Compound & Symmetry & Theory & Density of states within about 0.4 eV of the Fermi energy [states/eV per atom] \\
\hline
Sc2Pt2Ga3Al & Cm & HSE06 & 0.301 \\